vdW-DF run on Cd3ZnHgSe4Te (space group Cm) (remark: doubtful: it includes the strain energy of another functional's geometry) finished: energy of mixing from Cd3Hg2Se4Te and Cd3Zn2Se4Te in the Cm structure = 4.620 meV/atom